First-principles data

Task: estimate the r2SCAN+rVV10 result for C$_{6}$H$_{6}$BBrO$_{2}$ (P-1, No. 2).
Answer: formation energy -0.44 eV per atom

Task: estimate the r2SCAN+rVV10 result for Br$_{5}$Hg$_{2}$I$_{4}$Tl$_{5}$ (I4/mcm, No. 140).
Answer: formation energy -0.73 eV per atom

Q: What does r2SCAN meta-GGA give for AgBaZn (P6$_{3}$/mmc, No. 194)?
A: The formation energy is -0.25 eV per atom.

Q: What does r2SCAN+rVV10 give for AuPaI6 (P-1)?
A: The formation energy is -0.77 eV per atom.

Task: estimate the r2SCAN meta-GGA result for AlSr$_{3}$Zn$_{2}$ (Pnma, No. 62).
Answer: formation energy -0.17 eV per atom

Task: estimate the r2SCAN meta-GGA result for LaAgCdF<sub>6</sub> (P4<sub>2</sub>nm).
Answer: formation energy -2.96 eV per atom

Q: What does r2SCAN meta-GGA give for Rb$_{2}$Na$_{2}$CmO$_{4}$ (C2/m, No. 12)?
A: The formation energy is -1.93 eV per atom.

Q: What does r2SCAN+rVV10 give for CsRb2PbBr5 (Immm)?
A: The formation energy is -1.66 eV per atom.

Task: estimate the r2SCAN+rVV10 result for BrCdCl$_{2}$Cs (P4/mmm, No. 123).
Answer: formation energy -1.73 eV per atom

Task: estimate the r2SCAN meta-GGA result for AsN$_{2}$Pu$_{4}$Sb$_{2}$ (C2/m, No. 12).
Answer: formation energy -1.25 eV per atom

Q: What does r2SCAN meta-GGA give for O$_{3}$SeSr (P2$_{1}$/c, No. 14)?
A: The formation energy is -2.05 eV per atom.
Experiment gives O3SeSr (phase not stated) a formation enthalpy of -1051.8 kJ/mol, or -2.1803 eV/atom (298.15 K, reaction calorimetry).

Task: estimate the r2SCAN meta-GGA result for As$_{4}$CoPdSr$_{2}$ (Amm2, No. 38).
Answer: formation energy -0.78 eV per atom

Q: What does r2SCAN meta-GGA give for NbBe12 (I4/mmm)?
A: The formation energy is -0.16 eV per atom.
As measured, it has a formation enthalpy of -125.52 kJ/mol (298.15 K).

Q: What does r2SCAN meta-GGA give for GeNdRu (P4/nmm, No. 129)?
A: The formation energy is -0.72 eV per atom.

Task: estimate the r2SCAN+rVV10 result for YScSe3 (C2).
Answer: formation energy -2.06 eV per atom

Task: estimate the r2SCAN meta-GGA result for IrNiRh$_{2}$ (P4mm, No. 99).
Answer: formation energy 0.02 eV per atom

Q: What does r2SCAN+rVV10 give for LaPSeSr (R3m, No. 160)?
A: The formation energy is -2.04 eV per atom.

Task: estimate the r2SCAN meta-GGA result for Nb5GaP2 (I4/mcm).
Answer: formation energy -0.81 eV per atom

Task: estimate the r2SCAN meta-GGA result for scheelite-type DyO$_{4}$V.
Answer: formation energy -3.29 eV per atom

Q: What does r2SCAN meta-GGA give for BaAl2Ti2O8 (P-3)?
A: The formation energy is -3.30 eV per atom.

Q: What does r2SCAN meta-GGA give for Hf6AuAl2 (P-62m)?
A: The formation energy is -0.36 eV per atom.

Task: estimate the r2SCAN meta-GGA result for Ru2VGa (Fm-3m).
Answer: formation energy -0.55 eV per atom

Task: estimate the r2SCAN meta-GGA result for Mn$_{3}$MoSc$_{2}$ (C2/m, No. 12).
Answer: formation energy -0.03 eV per atom

Q: What does r2SCAN+U+rVV10 give for KHgFe2I8 (P-1)?
A: The formation energy is -0.48 eV per atom.